formula & space group & system & functional & result & observed \\
\hline
Sr2PtH4 & I4/mmm & +1% biaxial strain in the (001) plane & PBEsol & lowest Γ-point phonon frequency excluding acoustic modes (imaginary reported as negative) 83.34 cm^-1 & - \\
hexagonal La$_{2}$O$_{3}$ & - & +1.5% uniaxial strain along [11-20] & r²SCAN & lowest Γ-point phonon frequency excluding acoustic modes (imaginary reported as negative) 101.8 cm^-1; ε$_{∞}$ (isotropic average) 4.452; orientationally averaged refractive index in the long-wavelength limit 2.110 & unstrained La2O3 (P-3m1): electronic permittivity 4 (refractive index squared), refractive index 2.03 (at 589 nm) \\
A15 Mo$_{3}$Ir & - & -1% uniaxial strain along [111] & PBEsol & lowest Γ-point phonon frequency excluding acoustic modes (imaginary reported as negative) 88.82 cm^-1 & - \\
CuAlSn$_{2}$O$_{6}$ & R3 & at 8 GPa & PBEsol & lowest Γ-point phonon frequency excluding acoustic modes (imaginary reported as negative) 95.16 cm^-1 & - \\
CsYS2 & P63/mmc & - & PET-OMat-S (machine-learned potential) & lowest Γ-point phonon frequency excluding acoustic modes (imaginary reported as negative) 41.75 cm^-1 & - \\
Cs2Ag2SeTe & P-6m2 & - & PBEsol & lowest Γ-point phonon frequency excluding acoustic modes (imaginary reported as negative) 36.79 cm^-1 & - \\
ordered Ga$_{0.6}$In$_{0.4}$As$_{0.8}$Sb$_{0.2}$ & Cm & - & PBEsol & lowest Γ-point phonon frequency excluding acoustic modes (imaginary reported as negative) 46.51 cm^-1 & - \\
SrMg$_{2}$InSn & I4mm & - & r²SCAN & lowest Γ-point phonon frequency excluding acoustic modes (imaginary reported as negative) 73.11 cm^-1 & - \\
LaRhAl$_{4}$Si$_{2}$ & P4/mmm & - & PET-OMat-S (machine-learned potential) & lowest Γ-point phonon frequency excluding acoustic modes (imaginary reported as negative) 42.87 cm^-1 & - \\
CsLiZnF6 & P312 & +4.5% shear strain between [11-20] and [1-100] & r²SCAN & lowest Γ-point phonon frequency excluding acoustic modes (imaginary reported as negative) 55.92 cm^-1 & - \\
ordered In$_{0.5}$Ga$_{0.5}$P$_{0.5}$Sb$_{0.5}$ & P3m1 & +6.75% shear strain between [0001] and [1-100] & LDA & lowest Γ-point phonon frequency excluding acoustic modes (imaginary reported as negative) 42.57 cm^-1 & - \\
MgGe$_{2}$O$_{5}$ & Cmcm & - & r²SCAN & lowest Γ-point phonon frequency excluding acoustic modes (imaginary reported as negative) 119.7 cm^-1 & - \\
Ac$_{2}$SeSBr$_{2}$ & P$\bar{4}$m2 & +1% biaxial strain in the (001) plane & r²SCAN+D3(BJ) & lowest Γ-point phonon frequency excluding acoustic modes (imaginary reported as negative) 55.69 cm^-1; ε$_{∞}$ (isotropic average) 4.606; orientationally averaged refractive index in the long-wavelength limit 2.146; n$_{e}$ − n$_{o}$ -0.106 & - \\
Cd$_{5}$SnS$_{4}$Se$_{2}$ & P$\bar{3}$m1 & - & SOGGA & lowest Γ-point phonon frequency excluding acoustic modes (imaginary reported as negative) 38.27 cm^-1 & - \\
ZrRhPdAg & Pmmm & - & PBEsol & lowest Γ-point phonon frequency excluding acoustic modes (imaginary reported as negative) 130.3 cm^-1 & - \\
ordered Hg$_{0.75}$Zn$_{0.25}$Se$_{0.5}$Te$_{0.5}$ & R3m & - & r²SCAN & lowest Γ-point phonon frequency excluding acoustic modes (imaginary reported as negative) 15.82 cm^-1 & - \\